ferric oxide(0001) slab (space group No. 167), 4.4 Å slab
functional: rigid-ion Morse (force field)
surface energy: 3.64 J/m²
observed: Fe2O3 (haematite, R-3c): mean surface energy = 1.357 J/m² (surface free energy in vacuo)